1. CeRh6Ge4 in P-6m2: r2SCAN Ge 4s orbital occupancy per atom 1.3, DOS-weighted average of E − EF over occupied Ge 4s states -9.43 eV, Ge 4p orbital occupancy per atom 2.6, DOS-weighted average of E − EF over occupied Ge 4p states -4.08 eV
2. Rh2IrGa3 in P4/mmm: r2SCAN Ga 4p orbital occupancy per atom 2.1, DOS-weighted average of E − EF over occupied Ga 4p states -5.24 eV
3. Ca6CuZn5 in Cmmm: r2SCAN Cu 3d orbital occupancy per atom 9.9, DOS-weighted average of E − EF over occupied Cu 3d states -2.62 eV, Zn 3d orbital occupancy per atom 10, DOS-weighted average of E − EF over occupied Zn 3d states -7.17 eV
4. ScRuPtZn in Pmmm: r2SCAN Sc 3d orbital occupancy per atom 1.9, DOS-weighted average of E − EF over occupied Sc 3d states -2.67 eV, Ru 4d orbital occupancy per atom 7.7, DOS-weighted average of E − EF over occupied Ru 4d states -1.68 eV, Pt 5d orbital occupancy per atom 9.1, DOS-weighted average of E − EF over occupied Pt 5d states -3.50 eV
5. Sc3AlC4 in Immm: r2SCAN Sc 3d orbital occupancy per atom 1.8, DOS-weighted average of E − EF over occupied Sc 3d states -3.22 eV, Al 3p orbital occupancy per atom 1.9, DOS-weighted average of E − EF over occupied Al 3p states -5.37 eV, C 2p orbital occupancy per atom 3.4, DOS-weighted average of E − EF over occupied C 2p states -4.74 eV
6. Sr2Ni4GeSi in P-3m1: r2SCAN Ni 3d orbital occupancy per atom 9.0, DOS-weighted average of E − EF over occupied Ni 3d states -1.91 eV, Ge 4s orbital occupancy per atom 1.5, DOS-weighted average of E − EF over occupied Ge 4s states -9.50 eV, Ge 4p orbital occupancy per atom 3.6, DOS-weighted average of E − EF over occupied Ge 4p states -3.52 eV
7. Hf3Al2N in P4132: r2SCAN Hf 5d orbital occupancy per atom 2.9, DOS-weighted average of E − EF over occupied Hf 5d states -2.21 eV, Al 3p orbital occupancy per atom 2.3, DOS-weighted average of E − EF over occupied Al 3p states -2.98 eV, N 2p orbital occupancy per atom 4.1, DOS-weighted average of E − EF over occupied N 2p states -4.66 eV
8. BaAg4Se3 in Cmcm: r2SCAN Ag 4d orbital occupancy per atom 9.8, centre of gravity of the occupied Ag 4d states with respect to the top of the valence band -4.14 eV, Ba 5p orbital occupancy per atom 6.0, centre of gravity of the occupied Ba 5p states with respect to the top of the valence band -13.38 eV, Se 4p orbital occupancy per atom 5.0, centre of gravity of the occupied Se 4p states with respect to the top of the valence band -2.63 eV
9. ThHfN2Se in P21/m: r2SCAN Th 6d orbital occupancy per atom 1.8, centre of gravity of the occupied Th 6d states with respect to the top of the valence band -2.71 eV, Th 5f orbital occupancy per atom 0.6, centre of gravity of the occupied Th 5f states with respect to the top of the valence band -1.61 eV, Hf 5d orbital occupancy per atom 2.1, centre of gravity of the occupied Hf 5d states with respect to the top of the valence band -2.85 eV
10. Sr2CoIn3 in P63/mmc: r2SCAN Co 3d orbital occupancy per atom 7.7, DOS-weighted average of E − EF over occupied Co 3d states -2.42 eV, In 5s orbital occupancy per atom 1.3, DOS-weighted average of E − EF over occupied In 5s states -5.43 eV, In 5p orbital occupancy per atom 2.7, DOS-weighted average of E − EF over occupied In 5p states -2.24 eV
11. Ti8Ge2C3N3 in P-3m1: r2SCAN C 2p orbital occupancy per atom 3.3, DOS-weighted average of E − EF over occupied C 2p states -3.52 eV, N 2p orbital occupancy per atom 4.2, DOS-weighted average of E − EF over occupied N 2p states -5.62 eV
12. Au2NbGa in P4/mmm: r2SCAN Ga 4p orbital occupancy per atom 2.3, DOS-weighted average of E − EF over occupied Ga 4p states -4.46 eV
13. C7H10O4S2 in Cc: r2SCAN+rVV10 S 3p orbital occupancy per atom 3.3, centre of gravity of the occupied S 3p states with respect to the top of the valence band -3.27 eV
14. C13H16O4S in P21: r2SCAN+rVV10 S 3p orbital occupancy per atom 1.8, centre of gravity of the occupied S 3p states with respect to the top of the valence band -7.01 eV
15. Ba2Ga2O5 in Imma: r2SCAN O 2p orbital occupancy per atom 5.1, centre of gravity of the occupied O 2p states with respect to the top of the valence band -1.73 eV
16. NbPd6Cu in P4/mmm: r2SCAN Nb 4d orbital occupancy per atom 3.9, DOS-weighted average of E − EF over occupied Nb 4d states -3.22 eV, Pd 4d orbital occupancy per atom 9.3, DOS-weighted average of E − EF over occupied Pd 4d states -2.93 eV, Cu 3d orbital occupancy per atom 9.8, DOS-weighted average of E − EF over occupied Cu 3d states -1.94 eV